First-principles data

We ran r²SCAN + SOC on TlLaTiO<sub>4</sub> in P4/nmm and found that its spin splitting of the valence band is 0.00 meV, its spin-splitting parameter α of the valence band is 0.00 eV Å, its energy separation of the spin-split conduction bands is 0.00 meV and its linear spin-splitting coefficient of the conduction band is 0.00 eV Å.